We ran r2SCAN, of the electrons alone, at long wavelengths on cubic Na3PO4 (trisodium phosphate) (P-43n) and found that its optical anisotropy Δn is 0.000 and its index of refraction is 1.504. Measurements on Na3PO4 (P-421c) find a refractive index of 1.508 (at 589 nm, greatest principal value).